Crystal, Case, Method, Remark, Result
Si0.5Ge0.5(100)-(2×1) slab with every dimer atom bonded to a single H, "etch step (*Ge)SiF3 + HF(g) → *GeH + SiF4(g) (HF breaking the last Si-Ge back bond; once the site has reacted with 2 HF), initial bond lengths at one Si site: Si–F 1.58, 1.59, 1.59 Å, Si–Ge 2.37 Å, cell area 1.22 nm²", transition-state theory on RPBE//r²SCAN+rVV10, r2SCAN+rVV10 missed its lab check on barriers; one random arrangement of the alloy, "log10 of the rate in s⁻¹ at which a free site reacts over the barrier with the gas at 1 Torr, 25 °C -22.0; log10 of the rate in s⁻¹ at which a free site reacts over the barrier with the gas at 1 Torr, 250 °C -11.5; log10 of the rate in s⁻¹ at which a free site reacts over the barrier with the gas at 1 Torr, 600 °C -5.8"
"Si(100)-(2×1), with one F on each dimer atom", "etch step (*O)2(*SiF)SiF + HF(g) → (*O)(*SiF)SiF2 + *OH (HF breaking the Si-O back bond; O inserted in two of its back bonds), 1.18 nm² cell", transition-state theory on HSE06-D3(BJ)//r²SCAN+rVV10, r2SCAN+rVV10 missed its lab check on barriers, log base 10 of the number of barrier crossings per second per open site from the gas at 25 °C and 1 Torr -8.0; log base 10 of the number of barrier crossings per second per open site from the gas at 250 °C and 1 Torr -3.5; log base 10 of the number of barrier crossings per second per open site from the gas at 600 °C and 1 Torr -1.1; log10 of the rate constant in s⁻¹ for passage from the adsorbed state through the TS at 25 °C -2.1; log10 of the rate constant in s⁻¹ for passage from the adsorbed state through the TS at 250 °C 3.9